Simulation summary

crystal	symmetry	case	expt.	theory	remark	magnetic moment per atom [μ_B/atom]
monoclinic SnVS₃Se	Cm	two-dimensional crystal, 1 layer	-	PBE+D3(BJ)	-	0.14
rhombohedral VCl₃ (vanadium(III) chloride)	R3̄	two-dimensional crystal, 2 layers	-	revPBE	-	0.50
monoclinic VHfTe₄	P2/m	two-dimensional crystal, 2 layers	-	LDA	-	0.20
tetragonal MnNbBaAs₂	I4̄m2	(100) slab, 6.0 Å film	-	PBE	-	0.51
rhombohedral Fe₃Th	R3̄m	-	saturation moment per atom 1.03 μB (PuNi3 type, 0 K)	PBEsol	-	1.37
CrSb	-	(10-10) film, about 10 Å thick, with Ge for the outermost Sb	-	PBEsol	-	1.44
monoclinic NiFeP₄	P2/m	-	-	PBEsol	-	0.09
tetragonal PdCoFe	I4mm	(100) slab, 7.0 Å film	-	AM05	-	1.70
CoGe2	P-3m1	(10-10) surface, 7.9 Å film	-	PBE	doubtful	0.17
Ni (nickel)	-	thin (101̄0)-oriented layer, about 9 Å thick, with Cu for the outermost Ni	-	revPBE	-	0.46
trigonal CoI₂ (cobalt(II) iodide)	P3̄m1	two-dimensional crystal, 1 layer	-	LDA	-	0.34
orthorhombic AlCrO₂Cl₂	Pmm2	two-dimensional crystal, 1 layer	-	r2SCAN	-	0.50